Computed values

r2SCAN meta-GGA gives the (011) face of As1 O5 Ta1 [No. 19] a surface energy of 1.14 J/m2.

DFT (PBE) predicts that the (001) face of Cs-Ba-Pt-Au compound Cs2Ba8Pt3Au7 [No. 38] has a surface energy of 0.04 J/m2.

r2SCAN+rVV10 predicts that the (001) surface of Ba3BiBO3 [P-421m] has a surface energy of 0.48 J/m2.

DFT (PBE) gives the (100) face of Ba-Au-Sn compound BaAuSn3 [No. 107] a surface energy of 0.45 J/m2.

r2SCAN meta-GGA predicts that the (10-11) face of lanthanum copper silicide LaCuSi [No. 194] has a surface energy of 1.34 J/m2.

DFT (PBE) predicts that the (001) face of Cs-Li-Pt-Ga compound Cs2LiPt3Ga4 [No. 139] has a surface energy of 0.03 J/m2.

r2SCAN meta-GGA predicts that the (110) face of Sr-Lu-Pt compound SrLuPt2 [No. 221] has a surface energy of 0.94 J/m2.

r2SCAN+rVV10 predicts that the (010) surface of TaWMo [Fmm2] has a surface energy of 3.37 J/m2.

r2SCAN meta-GGA predicts that the (211) face of nickel gallium silicide NiGaSi [No. 216] (nonmagnetic calculation) has a surface energy of 1.69 J/m2.

r2SCAN meta-GGA gives the (10-10) surface of Pd2BiTe [P-6m2] a surface energy of 0.62 J/m2.

DFT (PBE) predicts that the (001) face of Cs-Co-Sn compound CsCoSn4 [No. 140] (alternative termination, non-spin-polarized) has a surface energy of 0.30 J/m2.

r2SCAN meta-GGA gives the (112) face of double perovskite neodymium magnesium titanate a surface energy of 1.34 J/m2.

r2SCAN+rVV10 gives the (011) surface of LiY2Ru [Amm2] a surface energy of 0.87 J/m2.

r2SCAN meta-GGA predicts that the (100) face of Sr-Y-Ni compound SrYNi4 [No. 216] (alternative termination) has a surface energy of 1.18 J/m2.

r2SCAN meta-GGA gives the (11-23) face of barium nickel boride BaNi12B6 [No. 166] (nonmagnetic calculation) a surface energy of 2.08 J/m2.

DFT (PBE) gives the (0001) face of yttrium gold germanide YAuGe [No. 186] a surface energy of 1.22 J/m2.

r2SCAN+rVV10 gives the (110) surface of Be(OH)2 [P-4m2] (remark: perhaps lowered by a distortion) a surface energy of 0.50 J/m2.

DFT (PBE) gives the (10-13) face of potassium platinum antimonide KPtSb [No. 194] (remark: perhaps lowered by a distortion) a surface energy of 0.39 J/m2.

r2SCAN meta-GGA predicts that the (10-11) surface of CaAuSi [P-6m2] has a surface energy of 0.73 J/m2.

r2SCAN meta-GGA gives the (001) face of As1 Se1 Th1 [No. 129] a surface energy of 0.42 J/m2.

r2SCAN+rVV10 predicts that the (011) face of aluminium antimonate (AlSbO4) [No. 30] (remark: may be polar) has a surface energy of 2.00 J/m2.

DFT (PBE) predicts that the (210) face of rock-salt tin monoarsenide has a surface energy of 0.43 J/m2.

r2SCAN meta-GGA gives the (201) surface of YbRhGe [Pnma] a surface energy of 1.36 J/m2.

r2SCAN meta-GGA predicts that the (0001) surface of NaReN2 [R3m] (another cut) (remark: may be polar) has a surface energy of 2.48 J/m2.